Simulation summary

r2SCAN+rVV10 gives a Re_Al center in ordered AlSb0.5As0.5 (#115) (alloy with ordered site occupancies) a distance from the Re atom to its nearest neighbour, As (charge +2) of 2.44 Å, a displacement of the Re atom from the lattice site (charge +2) of 0.10 Å, a distance from the Re atom to its nearest neighbour, As (charge 0) of 2.44 Å and a displacement of the Re atom from the lattice site (charge 0) of 0.05 Å.